HfNiSi2 (Pmn2_1), under biaxial strain of +2.25% in the (001) plane, other dimensions fixed | GGA-PBEsol | avg. NN distance rNN: 2.474 Å | minimum distance from Ni to its nearest neighbors: 2.395 Å | longest Ni–X distance (X = first-shell neighbor): 2.590 Å
CdZnSe2 (P3m1), constrained to the CdZnS2 lattice | GGA-PBEsol | avg. NN distance rNN: 2.385 Å | average Se-site bond length (4 nearest neighbors): 2.430 Å
AgPt (P-6m2), constrained to the AgAl lattice | GGA-PBEsol | avg. NN distance rNN: 2.766 Å | average Pt-site bond length (12 nearest neighbors): 2.842 Å
perovskite KNiF3 (Pm-3m), under biaxial strain of +1.6% in the (001) plane, other dimensions fixed | GGA-PBEsol (remark: doubtful) | avg. NN distance rNN: 2.157 Å | minimum distance from K to its nearest neighbors: 2.818 Å | longest K–X distance (X = first-shell neighbor): 2.840 Å
Mo4FeCoB4 (P4/m), under biaxial strain of +2% in the (110) plane, other dimensions fixed | GGA-PBE | avg. NN distance rNN: 2.141 Å | minimum distance from Co to its nearest neighbors: 2.292 Å | longest Co–X distance (X = first-shell neighbor): 2.321 Å
AgCuHgI4 (P222), under biaxial strain of +2% in the (001) plane, other dimensions fixed | GGA-PBE | avg. NN distance rNN: 2.721 Å | minimum distance from Ag to its nearest neighbors: 2.880 Å | longest Ag–X distance (X = first-shell neighbor): 2.880 Å
hexagonal Sb2Te (P-3m1), under biaxial strain of +1% in the (0001) plane, other dimensions fixed | PBE+D3(BJ) | avg. NN distance rNN: 3.005 Å | minimum distance from Te to its nearest neighbors: 3.026 Å | longest Te–X distance (X = first-shell neighbor): 3.432 Å
W3MoGeSi7 (Cm), under biaxial strain of +3.6% in the (001) plane, other dimensions fixed | r²SCAN | avg. NN distance rNN: 2.615 Å | minimum distance from W to its nearest neighbors: 2.622 Å | longest W–X distance (X = first-shell neighbor): 2.742 Å
CoPdSi2 (P21), +2.4% uniaxial strain along [100], other dimensions held | GGA-PBEsol | avg. NN distance rNN: 2.394 Å | minimum distance from Co to its nearest neighbors: 2.358 Å | longest Co–X distance (X = first-shell neighbor): 2.905 Å
KLaZr2O6 (Pmm2), constrained to the KLaTi2O6 lattice | GGA-PBEsol | avg. NN distance rNN: 2.076 Å | average Zr-site bond length (6 nearest neighbors): 1.972 Å
alpha-B (R-3m), +1.2% shear strain between [1-100] and [0001] | GGA-PBEsol | avg. NN distance rNN: 1.721 Å | minimum distance from B to its nearest neighbors: 1.659 Å | longest B–X distance (X = first-shell neighbor): 1.991 Å
Sn3GeO8 (Cmmm), +2% uniaxial strain along [010], other dimensions held | GGA-PBEsol | avg. NN distance rNN: 1.981 Å | minimum distance from Sn to its nearest neighbors: 2.036 Å | longest Sn–X distance (X = first-shell neighbor): 2.120 Å